Q: What does r2SCAN meta-GGA give for Nb2Se (C2/m)?
A: The density of states N(E) averaged over approximately EF ± 0.4 eV is 0.565 states/eV per atom.

Task: estimate the DFT (PBEsol) result for CaPd4Bi2 (P4_2/mnm).
Answer: density of states N(E) averaged over approximately EF ± 0.4 eV 0.529 states/eV per atom, isotropic shear modulus μ (Hill approximation) 23.50 GPa, polycrystalline Young's modulus (Hill) 65.47 GPa, second-order elastic constant C11 106.5 GPa, second-order elastic constant C12 92.28 GPa and second-order elastic constant C13 95.03 GPa

Task: estimate the HSE06 hybrid DFT result for neutral v_{Cu} in Mg3Y3AuCu2 (P31m) (27-site supercell).
Answer: density of states N(E) averaged over approximately EF ± 0.4 eV 0.668 states/eV per atom

Task: estimate the r2SCAN+rVV10 result for VWMoGe6(100) (Fmm2) (film thickness 4.6 Å).
Answer: density of states N(E) averaged over approximately EF ± 0.2 eV 0.601 states/eV per atom

Q: What does BLYP give for Zr substituting for Ca in Ca2Pd3Zn (R-3m) (1 in 8) (remark: doubtful: it includes the strain energy of another functional's geometry)?
A: The energy of substitution is 1.41 eV.

Q: What does r2SCAN+D3(BJ)+SOC give for Y4PdAg2Ga(10-10) (R-3m) (film thickness 7.2 Å)?
A: The electron work function is 3.13 eV.

Task: estimate the BEEF-vdW result for ScPtNiGa(11-20) (P-6m2) (film thickness 8.3 Å) (remark: doubtful: it includes the strain energy of another functional's geometry).
Answer: surface formation energy 1.42 J/m^2

Q: What does PBEsol+DMFT give for TaMn2Si (Fm-3m)?
A: The largest long-lived d-shell local moment in the paramagnetic state is 0.421 μB and the highest instantaneous on-site magnetic moment of the d electrons is 1.857 μB.

Task: estimate the PET-OMAD-S (machine-learned potential) result for ZrRhAu (I4mm).
Answer: volume 17.1 Å3/atom

Task: estimate the HISS result for Hf3VC4 (Pm-3m).
Answer: density of states N(E) averaged over approximately EF ± 0.4 eV 0.218 states/eV per atom

Q: What does optPBE-vdW give for HfRhCuAl (F-43m) (remark: doubtful: it includes the strain energy of another functional's geometry)?
A: The formation energy is -0.63 eV atom⁻¹.

Q: What does HSE06+D3(BJ) give for an ultrathin sheet of WMoS3Se (C2/m) (2L)?
A: The CBM depth below vacuum is 4.25 eV.

Q: What does HISS give for neutral v_{Si} (5-fold site) in Ca2ScPt4Si3 (C222) (30-site supercell)?
A: The density of states N(E) averaged over approximately EF ± 0.4 eV is 0.390 states/eV per atom.

Task: estimate the PET-OMAD-S (machine-learned potential) result for neutral v_{Mg} in MgLaAu4Zn2 (R-3m) (32-atom simulation cell, with respect to the elemental phases).
Answer: E_f 1.38 eV

Q: What does DFT (PBEsol) give for Y2TaNbO8 (C2)?
A: The formation energy is -3.33 eV atom⁻¹.

Task: estimate the r2SCAN meta-GGA result for SrLaPd2As2 (P-3m1).
Answer: density of states N(E) averaged over approximately EF ± 0.2 eV 0.238 states/eV per atom

Task: estimate the HISS result for the (10-10) surface of Pd7Cu4Ga (P-3m1) (11.0 Å film) (remark: doubtful: it includes the strain energy of another functional's geometry).
Answer: surface formation energy 1.46 J/m^2

Q: What does HSE06 hybrid DFT give for V2MoAu(110) (P4/mmm) (film thickness 11.0 Å)?
A: The theoretical E_gap is 0.00 eV.

Task: estimate the DFT-LDA result for NiV2S4(010) (C2/m) (film thickness 6.3 Å).
Answer: theoretical E_gap 0.00 eV

Q: What does rVV10 give for an ultrathin sheet of Ca2MnI6 (P-31m) (2L)?
A: The VBM depth below vacuum is 6.00 eV.

Task: estimate the HSE06 hybrid DFT result for the (0001) surface of Sr3As2 (P-3m1) (6.7 Å film).
Answer: theoretical E_gap 1.58 eV

Q: What does vdW-DF-C09 give for Sr3YZn4(110) (P4/mmm) (film thickness 13.2 Å) (remark: doubtful: it includes the strain energy of another functional's geometry)?
A: The surface formation energy is 1.08 J/m^2.

Q: What does HSE06 hybrid DFT give for neutral v_{F} in MnTiF6 (R-3) (32-site supercell)?
A: The theoretical widest gap in the density of states around EF is 1.756 eV, the theoretical HOMO-LUMO gap is 0.740 eV, the cell spin magnetic moment is 21 μB and the maximum local spin moment is 4.442 μB.

Task: estimate the HSE06 hybrid DFT result for Sb_{S} in MnS (Cmc2_1) (sublattice concentration 1/16) (remark: doubtful: the moment doesn't fit the electron count, so bands are partly filled on this k-mesh).
Answer: theoretical widest gap in the density of states around EF 0.973 eV, theoretical HOMO-LUMO gap 0.000 eV, cell spin magnetic moment 0.500 μB and maximum local spin moment 4.303 μB

Q: What does HSE06 hybrid DFT give for a (11-20) film of PtFeO2 (about 8 Å thick (on the ordered crystal's own axes)) (remark: doubtful)?
A: The electron work function is 4.21 eV.

Task: estimate the rVV10 result for PdNb2S2Se4 (C2/m) (remark: without LO-TO splitting).
Answer: maximum zone-center phonon frequency (no LO-TO splitting) 347 cm-1

Q: What does DFT (PBEsol) give for Hg5S2Se2Te(100) (I-4m2) (film thickness 4.3 Å)?
A: The surface formation energy is 0.16 J/m^2.

Task: estimate the r2SCAN meta-GGA result for a neutral Sr vacancy in Sr2IrPdO6 (P-1) (30-atom cell, from the pure elements).
Answer: E_f 8.00 eV

Q: What does mBEEF give for BaCo2B2 (I4/mmm)?
A: The density of states N(E) averaged over approximately EF ± 0.2 eV is 0.335 states/eV per atom.

Q: What does SevenNet-0+D3(BJ) (machine-learned potential) give for Ag_{Ga} in ZnGa2O4 (I4_1/amd) (sublattice concentration 1/8)?
A: The energy of substitution is 6.06 eV.

Q: What does PET-OMat-S (machine-learned potential) give for SrCaCdP2 (Cmc2_1)?
A: The volume is 25.3 Å3/atom.

Task: estimate the r2SCAN+D3(BJ)-ATM result for Ag2In (Pnma).
Answer: density of states N(E) averaged over approximately EF ± 0.4 eV 0.273 states/eV per atom